We ran binary-encounter-Bethe (BEB) theory on Hartree-Fock orbitals with an ωB97M-V threshold on gaseous SnH(vinyl) (name: hydrido(vinyl)tin) (remark: not checked against measurements) and found that its total electron impact ionisation cross-section at 70 eV is 9.85 Å², its total electron impact ionisation cross-section at 100 eV is 9.14 Å², its total electron impact ionisation cross-section at 200 eV is 6.79 Å², its total electron impact ionisation cross-section at 500 eV is 3.79 Å² and its total electron impact ionisation cross-section at 1000 eV is 2.25 Å². When the reaction C5H9O2* + H* → tBuCOOH at a full inhibitor layer of pivalic acid (bound by tBuCOOH + NH2* → C5H9O2* + NH3; 3.4 per nm²) on amorphous Si3N4 with 4.3×10¹⁴ cm⁻² NH2 and 4.3×10¹⁴ cm⁻² NH (surface cell area 1.16 nm²) is calculated with ωB97M-V//r2SCAN+rVV10 (remark: r2SCAN+rVV10 missed its lab check on layers' densities and losses; its edge-sharing tetrahedra may be unusually reactive; one patch of a glass that a learned potential made; the slab has a lower form), the reaction energy to the adsorbed products is 1.69 eV, the reaction energy including product desorption is 4.08 eV and the energy of desorption of the volatile product is 2.39 eV. When a Zn atom (bonded to 4 O at 1.96 to 2.07 Å) in amorphous InGaZnO4 (defect-free, quenched sample 7) is calculated with HSE06 on r2SCAN geometries (remark: such values missed their lab check; a learned potential made the glass), the electric quadrupole interaction constant C_Q(⁶⁷Zn) is 23.8 MHz. We ran ωB97M-V//ωB97X-D3(BJ) on gaseous InMe2(iPr) (name: isopropyldimethylindium) and found that its In 5p character of the excess-electron orbital in the relaxed anion is 56 %, its In 5s character of the excess-electron orbital in the relaxed anion is 17 %, its C 2p character of the excess-electron orbital in the relaxed anion is 10 %, its H 1s character of the excess-electron orbital in the relaxed anion is 6 %, its fraction of the relaxed anion's excess-electron orbital outside the occupied free-atom shells is 7 % and its r_rms of the extra electron's orbital in the relaxed anion is 2.3 Å. We ran rev-vdW-DF2//r2SCAN+rVV10 on the reaction Si(nPr)Cl3 → Si(nPr)Cl2* + Cl* (Si(nPr)Cl3 = trichloro(propyl)silane) on amorphous Al2O3 with 7.2 OH/nm² (surface cell area 1.11 nm²) (remark: r2SCAN+rVV10 missed its lab check on barriers; one patch of a glass that a learned potential made; the slab has a lower form) and found that its ETS − E(separated reactants) is 0.09 eV. When the reaction CH3C(C)C* → CH3CC* + C* on Ru(0001) is calculated with harmonic transition-state theory on optB88-vdW//rev-vdW-DF2 (remark: the same calculation in rev-vdW-DF2 missed its lab check on barriers), the log10 k_fwd (s⁻¹) at 200 °C is 5.1, the log10 k_fwd (s⁻¹) at 300 °C is 6.5, the log10 k_fwd (s⁻¹) at 400 °C is 7.6 and the log10(k_rev/s⁻¹) at 300 °C, per site at unit coverages is 3.6. We ran HSE06 on r2SCAN geometries on an O atom (neighbours Ga at 1.88 Å (which has 5 O), Ga at 1.94 Å (5 O), Ga at 2.00 Å (4 O), Ga at 2.22 Å (5 O); 2.22 Å from the defect) at an O vacancy (charge +1; the missing O was bonded to 3 Ga; nearest metals Ga at 1.7 Å, Ga at 1.9 Å, Ga at 2.4 Å, Ga at 3.3 Å and Ga at 3.6 Å) in amorphous Ga2O3 (remark: a learned potential made the glass; this form is never the stable one in HSE06) and found that its s-orbital spin population in the atom's PAW sphere is 0.010 electrons and its p contribution to the atom's net spin in its projector augmented-wave (PAW) sphere is 0.046 electrons. When the bond-breaking attack of aqueous HF2⁻ on the Si–Cl bond of a Si(OSiH3)3-Cl cluster modeling a residual Cl impurity in SiO2 (3 extra explicit H2O, [etchant] = 1 M, associative pathway) is calculated with ωB97M-V/SMD//B3LYP-D4 (remark: this method missed its lab check), the effective activation Gibbs energy at 25 °C (maximum rise above the lowest preceding minimum, reactants included) is 39.3 kJ/mol, the log10 of the per-bond transition state theory rate in s⁻¹ at 25 °C in 1 M etchant is 5.9 and the per-bond log_10(k_TST/L mol⁻¹ s⁻¹) at 25 °C in the dilute limit is 5.9. We ran r2SCAN meta-GGA on H at an interstitial site in amorphous In-Ga-Zn oxide (In:Ga:Zn = 2:2:1 at. ratio) (q = +1, hydroxyl, r(O–Ga) = 1.89 Å, r(O–Zn) = 1.99 Å, r(H···O) = 1.79 Å for the next-nearest O) (remark: a learned potential made the glass; this method's wavenumbers just missed their lab check) and found that its harmonic O-H stretching frequency is 3160 cm⁻¹, its O-H bond length is 0.997 Å and its QB(H) is 0.62 e. When an adlayer of NH3 on Si-terminated IrSi(011) (axes b < a < c) (1.57 nm² cell) is calculated with rev-vdW-DF2, the φ (coverage 0.6 nm⁻²) is 4.16 eV, the average net Bader charge on each adsorbate at 0.6 nm^-2 is 0.02 e, the φ (coverage 2.5 nm⁻²) is 2.51 eV, the average net Bader charge on each adsorbate at 2.5 nm^-2 is -0.03 e, the φ (coverage 3.8 nm⁻²) is 2.07 eV and the average net Bader charge on each adsorbate at 3.8 nm^-2 is -0.08 e. When cyclo[C(CH2CH3)CH2CH2CHCHCH] adsorbed on Mo(110) is calculated with detailed balance with unit sticking on r2SCAN+rVV10//rev-vdW-DF2 (remark: the same calculation in rev-vdW-DF2 missed its lab check on binding energies), the log₁₀ of the desorption rate coefficient in s⁻¹ at 200 °C is -14.3, the log₁₀ of the desorption rate coefficient in s⁻¹ at 300 °C is -8.5 and the log₁₀ of the desorption rate coefficient in s⁻¹ at 400 °C is -4.4. When a zinc-for-silicon substitution in 4H-carborundum (4H, Si(h) site, neutral charge state, 2 unpaired electrons, directionally averaged) is calculated with r2SCAN + T-matrix and Boltzmann transport (remark: this method missed its lab check; leaves out scattering by the defect's spin or reorientation; rough, as its electronic state depends on the k-points), the defect concentration for a 10% reduction in lattice thermal conductivity at 300 K is 2.2e+18 cm^-3 and the defect concentration for a 50% reduction in lattice thermal conductivity at 300 K is 5.3e+19 cm^-3.